Computed values

compound & system & method & remark & result \\
\hline
a free-standing (101) film of 6 cation layers cut from tetragonal (P42/nmc) ZrO2 & indexed on a 3.6 × 3.6 × 5.2 Å cell, 1×2 cell, bare & one-shot HSE06 on r2SCAN+rVV10 orbitals and geometries & not checked against measurements & surface energy σ (mean of both faces) 1.12 J/m²; ΔE vs. bulk monoclinic (P21/c) 362.0 meV per cation; energy of the parent bulk crystal relative to the bulk monoclinic (P21/c) phase 96.6 meV per cation \\
free-standing Hf$_{0.5}$Zr$_{0.5}$O$_{2}$ slab (parent phase: polar orthorhombic Pca21, orientation: (101), cation layers: 8) & polar axis c, Hf and Zr in alternate planes, with 1 × (F⁻ added on the positive face and O replaced by F on the negative face) per 37 Å² cell & r2SCAN+rVV10 & not checked against measurements & surface energy σ (mean of both faces, relative to the crystal and free HF and H2O at 0 K) 1.27 J/m²; relative energy (references: monoclinic P21/c bulk, free HF and free H$_{2}$O, 0 K) 404.5 meV per cation; energy of the parent bulk crystal relative to the bulk monoclinic (P21/c) phase 38.7 meV per cation; reaction energy ΔE$_{r}$ of the bare film with HF, releasing H$_{2}$O, per pair of charges placed on the faces (negative if exothermic) -4.286 eV; electron potential energy in vacuum outside the positive polar surface minus that outside the negative one -0.51 eV; change in ionization potential relative to the bare film (from the bulk VBM, averaged over both surfaces) 0.62 eV \\